{"formula": "hydroxylated (101) face of α-cristobalite (SiO2) bearing 4.9 Q³ silanols per nm²", "case": "etch step (*O)3SiF + H2(g) → (*O)2SiHF + *OH (H2 breaking the Si-O back bond), 1.63 nm² cell", "xc": "r2SCAN+rVV10", "remark": "this method missed its lab check on barriers", "barrier height ΔE‡ above the adsorbed pre-reaction complex [eV]": 2.52, "transition-state energy minus the sum of the isolated reactant energies [eV]": 2.45, "backward activation energy Ea,b [eV]": 1.03}